Computed values

Compound & Case & Method & Remark & Thermodynamically stable charge state across the entire band gap of Si [e] \\
\hline
Si4O5N2 on Si(001) & Si dangling bond (backed by three Si, a model of the Pb1 centre) with added OH near the interface, 1.1 Å into the Si from interface 2 & HSE06 & one site in one model; shallow levels aren't counted; a lower structure may be missing & 0.00 \\
Si dangling bond (backed by three O) with added F near the interface of SiO2 on Si(001) (model 4) & 3.3 Å into the a-SiO$_{2}$ from interface 1 & HISS & one site in one model; shallow levels aren't counted; a lower structure may be missing & 0.00 \\
an O vacancy near the interface of HfO2 on Si(001) & 5.2 Å into the amorphous HfO2 from interface 2, the lower (001) face of Si against HfO2, at a site bonded to 3 Hf & TASK & one site in one model; shallow levels aren't counted; the defect moves or rebonds away from this site; a nearby site is lower; a lower structure may be missing & 2 \\
a Si dangling bond (backed by three Si) with added OH near the interface of Al2O3 on Si(001) & 0.9 Å into the Si from interface 1, the upper (001) face of Si against Al2O3 & r2SCAN & one site in one model; shallow levels aren't counted; a lower structure may be missing; the passivant also bonds to other atoms & 0.00 \\
Si dangling bond (backed by two Si and one O) with P in place of the Si near the interface of HfO2/SiO2 on Si(001) & 0.5 Å from the bottom SiO$_{2}$/Si(001) interface (interface 4), on the Si side & HSE06 & one site in one model; shallow levels aren't counted & 0.00 \\
an N dangling bond (backed by two Si) with added H near the interface of Si3N4 on Si(001) & 0.1 Å into the Si from interface 2 & r2SCAN & one site in one model; shallow levels aren't counted; a lower structure may be missing & 0.00 \\
vacant O site near the interface of the Hf$_{0.5}$Zr$_{0.5}$O$_{2}$/SiO$_{2}$ stack on the (001) face of Si & 0.1 Å into the amorphous Hf0.5Zr0.5O2 from interface 3, the second interface of SiO2 with Hf0.5Zr0.5O2, at a site bonded to 1 Si + 1 Zr & r2SCAN & one site in one model; shallow levels aren't counted & 0.00 \\
oxygen vacancy (V_O) in the vicinity of the Si$_{2}$N$_{2}$O/Si(001) interface & 0.5 Å deep in the a-Si$_{2}$N$_{2}$O layer measured from interface 2, bonded to 2 Si & TASK & one site in one model; shallow levels aren't counted & 0.00 \\